Computed values

* Ti6AgSn in P-6m2: r²SCAN V_zz(Ag) 3.16 ×10²¹ V/m², η of the EFG at Ag 0.41, V_zz(Sn) 1.25 ×10²¹ V/m², η of the EFG at Sn 0.99
* PuTc4As2 in Cmmm: r²SCAN V_zz(As) 14.0 ×10²¹ V/m², η of the EFG at As 0.16, magnitude of e²qQ/h at the As site 106 MHz, maximum arsenic nuclear quadrupole resonance (NQR) frequency 53.0 MHz
* Pt2LaSrAs2 in P-3m1: r²SCAN V_zz(Sr) -2.21 ×10²¹ V/m², η of the EFG at Sr 0.00, magnitude of e²qQ/h at the Sr site 16.3 MHz, maximum strontium nuclear quadrupole resonance (NQR) frequency 2.72 MHz, V_zz(La) -1.92 ×10²¹ V/m², η of the EFG at La 0.00
* Ga2Rh4NiCo in P4/mmm: r²SCAN V_zz(Rh) -1.08 ×10²¹ V/m², η of the EFG at Rh 0.89
* Pt5NiFe2 in Pbam: r²SCAN V_zz(Fe) -1.68 ×10²¹ V/m², η of the EFG at Fe 0.33, V_zz(Ni) 1.43 ×10²¹ V/m², η of the EFG at Ni 0.65, magnitude of e²qQ/h at the Ni site 5.60 MHz, maximum nickel nuclear quadrupole resonance (NQR) frequency 2.99 MHz
* InCu2Bi2O4Te2 in I4/mmm: r²SCAN+rVV10 V_zz(O) 3.45 ×10²¹ V/m², η of the EFG at O 0.84, magnitude of e²qQ/h at the O site 2.14 MHz, maximum oxygen nuclear quadrupole resonance (NQR) frequency 0.580 MHz, V_zz(Te) -2.79 ×10²¹ V/m², η of the EFG at Te 0.00
* CuYbFrS3 in Cmcm: r²SCAN+rVV10 V_zz(Fr) 20.1 ×10²¹ V/m², η of the EFG at Fr 0.43, V_zz(Cu) -3.14 ×10²¹ V/m², η of the EFG at Cu 0.33, magnitude of e²qQ/h at the Cu site 16.7 MHz, maximum copper nuclear quadrupole resonance (NQR) frequency 8.50 MHz
* CaCd2TeO6 in P21/c: r²SCAN V_zz(Te) -3.49 ×10²¹ V/m², η of the EFG at Te 0.60
* SnPd4Ca2Si3 in P-4m2: r²SCAN V_zz(Ca) 1.08 ×10²¹ V/m², η of the EFG at Ca 0.13, magnitude of e²qQ/h at the Ca site 1.06 MHz, maximum calcium nuclear quadrupole resonance (NQR) frequency 0.227 MHz, V_zz(Sn) -16.5 ×10²¹ V/m², η of the EFG at Sn 0.00
* MnUB4 in Pbam: r²SCAN V_zz(Mn) 2.08 ×10²¹ V/m², η of the EFG at Mn 0.83, magnitude of e²qQ/h at the Mn site 16.6 MHz, maximum manganese nuclear quadrupole resonance (NQR) frequency 4.51 MHz
* MnFeOTe in P21/m: r²SCAN V_zz(Mn) -7.53 ×10²¹ V/m², η of the EFG at Mn 0.61, magnitude of e²qQ/h at the Mn site 60.1 MHz, maximum manganese nuclear quadrupole resonance (NQR) frequency 17.0 MHz, V_zz(Fe) 2.66 ×10²¹ V/m², η of the EFG at Fe 0.27
* CuCs2F4 in Cmce: r²SCAN+U V_zz(Cs) 0.39 ×10²¹ V/m², η of the EFG at Cs 0.04, magnitude of e²qQ/h at the Cs site 0.033 MHz, maximum cesium nuclear quadrupole resonance (NQR) frequency 0.007 MHz, V_zz(Cu) -17.9 ×10²¹ V/m², η of the EFG at Cu 0.00
* CsP4H7 in P1: r²SCAN V_zz(Cs) 6.38 ×10²¹ V/m², η of the EFG at Cs 0.99, magnitude of e²qQ/h at the Cs site 0.529 MHz, maximum cesium nuclear quadrupole resonance (NQR) frequency 0.101 MHz
* Ga3NaO2F6 in P-3m1: r²SCAN V_zz(Na) -0.71 ×10²¹ V/m², η of the EFG at Na 0.00, magnitude of e²qQ/h at the Na site 1.78 MHz, maximum sodium nuclear quadrupole resonance (NQR) frequency 0.891 MHz, V_zz(Ga) -13.0 ×10²¹ V/m², η of the EFG at Ga 0.05
* Bi6In12Mg in R-3m: r²SCAN+rVV10 V_zz(Mg) 1.47 ×10²¹ V/m², η of the EFG at Mg 0.00, magnitude of e²qQ/h at the Mg site 7.08 MHz, maximum magnesium nuclear quadrupole resonance (NQR) frequency 2.12 MHz, V_zz(Bi) -37.0 ×10²¹ V/m², η of the EFG at Bi 0.32
* MnCuAgCl6 in C2/c: r²SCAN+U V_zz(Mn) 0.47 ×10²¹ V/m², η of the EFG at Mn 0.45, magnitude of e²qQ/h at the Mn site 3.75 MHz, maximum manganese nuclear quadrupole resonance (NQR) frequency 1.08 MHz
* Sc6CrGa2 in P-62m: r²SCAN V_zz(Cr) 3.79 ×10²¹ V/m², η of the EFG at Cr 0.00, magnitude of e²qQ/h at the Cr site 13.7 MHz, maximum chromium nuclear quadrupole resonance (NQR) frequency 6.87 MHz, V_zz(Ga) 11.2 ×10²¹ V/m², η of the EFG at Ga 0.00
* Cu3Pt4Rh2 in C2/m: r²SCAN V_zz(Rh) 2.09 ×10²¹ V/m², η of the EFG at Rh 0.47
* Y10OsAl3 in P63/mmc: r²SCAN V_zz(Al) -1.46 ×10²¹ V/m², η of the EFG at Al 0.79, magnitude of e²qQ/h at the Al site 5.17 MHz, maximum aluminum nuclear quadrupole resonance (NQR) frequency 1.42 MHz
* W5V6Ge in Immm: r²SCAN V_zz(Ge) 1.65 ×10²¹ V/m², η of the EFG at Ge 0.62, magnitude of e²qQ/h at the Ge site 7.80 MHz, maximum germanium nuclear quadrupole resonance (NQR) frequency 1.26 MHz
* Ba2PdPtIn4 in Amm2: r²SCAN V_zz(Pd) 7.44 ×10²¹ V/m², η of the EFG at Pd 0.01, magnitude of e²qQ/h at the Pd site 119 MHz, maximum palladium nuclear quadrupole resonance (NQR) frequency 35.6 MHz
* Ag2CaSrI6 in R-3: r²SCAN+rVV10 V_zz(Ca) 0.107 ×10²¹ V/m², η of the EFG at Ca 0.00, magnitude of e²qQ/h at the Ca site 0.106 MHz, maximum calcium nuclear quadrupole resonance (NQR) frequency 0.023 MHz, V_zz(I) -21.6 ×10²¹ V/m², η of the EFG at I 0.78
* ScCuTlBr6 in C2: r²SCAN+U+rVV10 V_zz(Sc) -1.65 ×10²¹ V/m², η of the EFG at Sc 0.58, magnitude of e²qQ/h at the Sc site 8.77 MHz, maximum scandium nuclear quadrupole resonance (NQR) frequency 1.81 MHz
* ZrPbCl6 in C2/m: r²SCAN+rVV10 V_zz(Pb) -12.6 ×10²¹ V/m², η of the EFG at Pb 0.35, V_zz(Zr) -1.01 ×10²¹ V/m², η of the EFG at Zr 0.32, magnitude of e²qQ/h at the Zr site 4.29 MHz, maximum zirconium nuclear quadrupole resonance (NQR) frequency 1.26 MHz